| crystal | case | method | remark | result |
|---|---|---|---|---|
| thermal ALD of RhSi on Si-terminated MnP-type RhSi(011) (axes b < a < c) from [RhCl(PF3)2]2, then SiH4, then H2 | doses: 10 Pa for 2 s then 100 Pa for 10 s then 100 Pa for 10 s, with 5 s purges | a mean-field microkinetic model on r²SCAN+rVV10//rev-vdW-DF2 (worse than guessing on published processes) | this model missed its lab check; growth from the precursor alone may be false; some by-products' volatility is assumed; saturation is unsure, as dense layers rebuild the surface; no growth of RhSi; that may be false, as this functional puts deposition too far uphill | net number of Rh atoms deposited per unit area per cycle at 100 °C 0.00 atoms/nm²; net number of Si atoms deposited per unit area per cycle at 100 °C 0.00 atoms/nm²; net number of Rh atoms deposited per unit area per cycle at 200 °C 0.0050 atoms/nm²; net number of Si atoms deposited per unit area per cycle at 200 °C 0.0067 atoms/nm² |
| Rh-on-Rh(111) thermal ALD with the Rh(C2H4)2(acac) half-cycle followed by the SiH4 half-cycle | doses: 10 Pa for 2 s then 100 Pa for 10 s, with 5 s purges, acac: acetylacetonate | a mean-field microkinetic model on r²SCAN+rVV10//rev-vdW-DF2 (worse than guessing on published processes) | this model missed its lab check; the model has no sink for the precursor's carbon, so any that stays limits growth; saturation is unsure, as dense layers rebuild the surface; the slab's lower magnetic state isn't used; no growth of Rh, with solid Si favoured; that may be false, as this functional puts deposition too far uphill; not yet steady | net number of Rh atoms deposited per unit area per cycle at 300 °C 0.00 atoms/nm² |